First-principles data

When the (110) surface of SrBi3 [Pm-3m] (ending in half a plane of SrBi over 2 Bi) is calculated with r²SCAN+rVV10, the isotropic part of the surface stress tensor (positive for tension) is 0.7 N/m.
When a Si vacancy defect in BaGa2Si2O8 [C2/c, #15] (site 8f at 0.08 0.36 0.52) is calculated with HSE06 hybrid DFT, the transition level ε(4-/2-) measured from the VBM is 4.55 eV and the transition level ε(4-/2-) measured down from the CBM is 1.45 eV.